BEEF-vdW on rescaled rev-vdW-DF2 geometries gives Br substituting for one Si atom at a depth of 3.2 Å in Si-terminated Mo3Si(110) (remark: the same calculation in rev-vdW-DF2 missed its lab check on pure metals) a ΔE for host + HBr(g) → host with Br replacing one Si + ½ H2(g) + Si(s) of 5.48 eV.

rev-vdW-DF2 gives S substituting for one Al atom at a depth of 2.8 Å in Al-terminated RuAl(100) (remark: this method missed its lab check on pure metals) an energy to replace one aluminum atom with sulfur, using gaseous H2S minus H2 as the source and solid aluminum as the sink of 1.67 eV and an energy of segregation from the corresponding site 5.8 Å deep to this site (negative if favorable) of 0.39 eV.

r2SCAN+rVV10 on rescaled rev-vdW-DF2 geometries predicts that Sb in place of one Ru atom 4.2 Å below the Ru/Si-terminated CsCl-type RuSi(110) surface (remark: the same calculation in rev-vdW-DF2 missed its lab check on pure metals) has an energy change on replacing one ruthenium atom with antimony drawn from gaseous SbH3 less 3/2 H2, the removed atom going to solid ruthenium of 4.84 eV.

rev-vdW-DF2 predicts that Si-terminated NbSi2(10-12) with one Nb atom 1.2 Å below the surface replaced by Pt (remark: this method missed its lab check on pure metals) has a substitutional energy of Pt at the Nb site (μ_Pt and μ_Nb from the pure solids) of 0.16 eV and an energy of segregation from the corresponding site 4.1 Å deep to this site (negative if favorable) of -1.33 eV.